{"compound": "NiF2(110)", "system": "reaction NiCl2* → Ni vacancy + NiCl2(g) at a top Ni atom (originally bonded to 5 F), 1.20 nm² cell", "method": "r2SCAN+rVV10", "remark": "not checked against measurements; a state may be metastable", "desorption energy of the etching product [eV]": 4.55}
{"compound": "fluorinated wurtzite ZnO(10-10), with 11.9 F per nm²", "system": "reaction Zn(CF3COO)2* → Zn vacancy + Zn(CF3COO)2(g) at a top Zn atom (originally bonded to 4 F and 1 O), 1.34 nm² cell", "method": "r2SCAN+rVV10", "remark": "not checked against measurements; the surface is metastable, as it has a lower form", "desorption energy of the etching product [eV]": 3.63}
{"compound": "amorphous AlOF", "system": "reaction Al(CO)2* + 3 F* → Al vacancy + AlF3(CO)2(g) at a top Al atom (originally bonded to 4 F and 2 O), in a rebuilt form of the surface, 1.39 nm² cell", "method": "RPBE//r2SCAN+rVV10", "remark": "not checked against measurements; a state may be metastable; one site of one small amorphous model", "desorption energy of the etching product [eV]": -0.21}
{"compound": "NiCl2(10-14) slab", "system": "reaction Ni(SCH3)* + Cl* → Ni vacancy + NiCl(SCH3)(g) at a top Ni atom (originally bonded to 5 Cl), surface unit cell of 1.44 nm²", "method": "ωB97M-V//r2SCAN+rVV10", "remark": "not checked against measurements", "desorption energy of the etching product [eV]": 3.79}
{"compound": "amorphous-phase Al2O3, θ(F) = 7.2 nm⁻²", "system": "reaction Al(NH3)* + 3 F* → Al vacancy + AlF3(NH3)(g) at a top Al atom (originally bonded to 2 O and 2 F), surface unit cell of 1.11 nm²", "method": "r2SCAN+rVV10", "remark": "not checked against measurements; a state may be metastable; one patch of a glass that a learned potential made; the surface is metastable, as it has a lower form", "desorption energy of the etching product [eV]": 2.72}
{"compound": "chlorinated monoclinic HfO2(-111), with 9.2 Cl per nm²", "system": "reaction Hf(OCH3)2* + 2 Cl* → Hf vacancy + HfCl2(OCH3)2(g) at a top Hf atom (originally bonded to 4 O and 3 Cl), 1.31 nm² cell", "method": "RPBE//r2SCAN+rVV10", "remark": "not checked against measurements; includes the strain of a crowded layer; may include a rearrangement of the surface", "desorption energy of the etching product [eV]": -1.85}
{"compound": "surface site with coordination number 5 on α-AlF3(01-12)", "system": "reaction Al(SCH3)* + 2 F* → Al vacancy + AlF2(SCH3)(g) at a top Al atom (originally bonded to 5 F), surface unit cell of 1.92 nm²", "method": "HSE06-D3(BJ)//r2SCAN+rVV10", "remark": "not checked against measurements", "desorption energy of the etching product [eV]": 5.25}
{"compound": "fluorinated monoclinic HfO2(-111), with 18.3 F per nm²", "system": "reaction HfCl3* + F* → Hf vacancy + HfFCl3(g) at a top Hf atom (originally bonded to already come out onto the surface, 6.3 Å from its site, and has 6 F), in a rebuilt form of the surface, 1.31 nm² cell", "method": "rev-vdW-DF2//r2SCAN+rVV10", "remark": "not checked against measurements; the surface has many rebuilt forms, and lower ones may exist; the surface is metastable, as it has a lower form", "desorption energy of the etching product [eV]": 2.10}
{"compound": "SnF4(001) slab", "system": "reaction SnI* + 3 F* → Sn vacancy + SnF3I(g) at a top Sn atom (originally bonded to 6 F), surface unit cell of 1.65 nm²", "method": "r2SCAN+rVV10", "remark": "not checked against measurements", "desorption energy of the etching product [eV]": 4.44}
{"compound": "amorphous-state HfF4", "system": "reaction Hf(CH3)3* + F* → Hf vacancy + HfF(CH3)3(g) at a top Hf atom (originally bonded to 6 F), surface unit cell of 1.39 nm²", "method": "HSE06-D3(BJ)//r2SCAN+rVV10", "remark": "not checked against measurements; one site of one small amorphous model", "desorption energy of the etching product [eV]": 2.32}
{"compound": "InF3(01-12) slab", "system": "reaction InCl* + 2 F* → In vacancy + InF2Cl(g) at a top In atom (originally bonded to 6 F), surface unit cell of 1.17 nm²", "method": "HSE06-D3(BJ)//r2SCAN+rVV10", "remark": "not checked against measurements", "desorption energy of the etching product [eV]": 4.58}
{"compound": "ZrF4(100) in the β phase", "system": "reaction Zr(OiPr)2* + 2 F* → Zr vacancy + ZrF2(OiPr)2(g) at a top Zr atom (originally bonded to 6 F), surface unit cell of 1.54 nm²", "method": "r2SCAN+rVV10", "remark": "not checked against measurements; a state may be metastable", "desorption energy of the etching product [eV]": 4.26}